First-principles data

ZnIn2TiO6 (space group Pmmn) by HSE06 → calculated E_gap 3.68 eV
Rb2CeO3 (space group C2/m) by HSE06 → calculated E_gap 4.02 eV
RbNaAgSbSe4 (space group I-4) by HSE06 → calculated E_gap 1.71 eV
Na5Y4Si4O17 (space group I-4) by HSE06 → calculated E_gap 2.77 eV
Pd6AsS (space group P21/m) by HSE06 → calculated E_gap 0.00 eV
Bi3SbO8 (space group P-1) by r2SCAN → calculated E_gap 2.08 eV
Li2SnO3 (space group P3112) by r2SCAN → calculated E_gap 3.22 eV
La6PtGa2 (space group P-62m) by r2SCAN → calculated E_gap 0.00 eV